DFT results

Q: What does RPBE//r²SCAN+rVV10 give for the etch step (*Si)SiF3 + Br(g) → *Si• + SiBrF3(g) (Br• breaking the last Si-Si back bond; once the site has reacted with 2 F2) on Si(111), with one F on each top Si atom (1.15 nm² cell) (remark: r2SCAN+rVV10 missed its lab check on barriers; an adsorbed atom starts beneath the surface; semilocal DFT tends to lower or remove radicals' barriers; without the halogen atom's spin-orbit coupling)?
A: The transition-state energy (relative to the separated reactants) is 0.46 eV.

Task: estimate the r²SCAN+rVV10 result for the reaction Si-O + H2 → Si-H + H-O of one molecule with one Si-O bond in densified amorphous SiO2 (at one 1.65 Å bond picked for a low transition state, with the attacked Si bonded to 4 O, and the leaving O to 2 Si at an angle of 124° to the bond) (remark: barely checked against measurements; the glass is a bond-switching model; probably about 0.2 eV too low, to judge by coupled cluster on molecules).
Answer: transition-state energy (relative to the free gas and the empty glass) 1.78 eV and activation barrier (from the molecule's lowest state beside the bond) 1.45 eV

Task: estimate the r²SCAN+rVV10 result for the reaction Si-CH3 + H2S → Si-SH + CH4 of one molecule with one Si-CH3 bond in organosilica glass (SiCOH) with equimolar CH3 and Si (model composition Si22C22O33H66) (typical bond of 1.84 Å, Si under attack with bonds to O at 1.63, 1.63, 1.63 Å and to C at 1.84 Å, leaving C bonded to 3 H and 1 Si, making 111°, 111° and 111° with the bond) (remark: barely checked against measurements; the glass is a bond-switching model; probably about 0.2 eV too low, to judge by coupled cluster on molecules).
Answer: transition-state energy (relative to the free gas and the empty glass) 2.37 eV and activation barrier (from the molecule's lowest state beside the bond) 2.43 eV